Simulation summary

| Crystal | Symmetry | System | Theory | Remark | Energy of substitution [eV] |
|---|---|---|---|---|---|
| AlCCo₂Y | Cmcm | rhodium at the cobalt position, 1 out of 12 | PET-OMat-S (machine-learned potential) | - | -0.5 |
| Ba2CaRuO6 | Fm-3m | Ta substituting for Ca, 1 in 4 | MS-B86bl | not the ground state; doubtful: it includes the strain energy of another functional's geometry | -3.0 |
| GeIrMg | P-62m | indium at the germanium position (next to 3 Ir and 6 Mg), 1 out of 9 | DFT (PBEsol) | - | 1.2 |
| In3Sn4 | I4/mmm | Si substituting for In (next to 8 In and 4 Sn), 1 in 15 | hybrid DFT (HSE06) | doubtful | 1.0 |
| ordered HgSe₀.₅Te₀.₅ | P-4m2 | antimony at the selenium position, 1 out of 8 | DFT (PBEsol) | - | 1.0 |
| ScTe2 | C2/m | W substituting for Sc, 1 in 10 | r2SCAN-L | doubtful: it includes the strain energy of another functional's geometry | 4.3 |
| As₂GaIn₂Sb | P-3m1 | silicon at the gallium position, 1 out of 4 | hybrid DFT (HSE06) | - | 0.6 |
| ordered ZnS₀.₂Se₀.₈ | I-4 | tellurium at the selenium position, 1 out of 16 | PET-OMAD-S (machine-learned potential) | - | 0.7 |
| Al₂GaTe₃ | C2/m | cadmium at the aluminum position (next to 1 Al and 3 Te), 1 out of 12 | BLYP+D3(BJ) | doubtful: it includes the strain energy of another functional's geometry | 1.1 |
| Al₄EuRhSi₂ | P4/mmm | ruthenium at the rhodium position, 1 out of 4 | hybrid DFT (HSE06) | doubtful: it includes the strain energy of another functional's geometry | 0.9 |
| ordered PbS₀.₇₅Se₀.₂₅ | Cmmm | phosphorus at the sulfur position (site 3 of 3), 1 out of 12 | PET-OMAD-S (machine-learned potential) | - | 1.5 |
| hP12-B₂W | - | germanium at the tungsten position, 1 out of 16 | DFT (PBEsol) | - | 4.3 |